Computed values

gaseous TaF4Cl (name: chlorotetrafluorotantalum) was studied in ωB97X-D3(BJ), where its min. Ta-F distance (centre to ligand) equals 1.850 Å, its longest Ta–F distance from the central atom to a ligand equals 1.878 Å, its distance between Ta and Cl equals 2.268 Å, its θ_min(Cl–Ta–F) equals 93 °, its maximum Cl-Ta-F angle equals 118 ° and its smallest ∠(F–Ta–F) equals 88 °.

gaseous TaF3(NH2)⁻ (singlet, anion of: amidotrifluorotantalum) was studied in ωB97X-D3(BJ), where its min. Ta-F distance (centre to ligand) equals 1.921 Å, its longest Ta–F distance from the central atom to a ligand equals 1.942 Å, its distance between Ta and N equals 2.028 Å, its smallest ∠(F–Ta–F) equals 92 °, its θ_max(F–Ta–F) equals 175 ° and its θ_min(F–Ta–N) equals 87 °.

gaseous TaF5(NHMe2) (name: (dimethylamine)pentafluorotantalum) was studied in ωB97X-D3(BJ), where its min. Ta-F distance (centre to ligand) equals 1.864 Å, its longest Ta–F distance from the central atom to a ligand equals 1.896 Å, its distance between Ta and N equals 2.312 Å, its smallest ∠(F–Ta–F) equals 88 °, its θ_max(F–Ta–F) equals 164 ° and its θ_min(F–Ta–N) equals 79 °.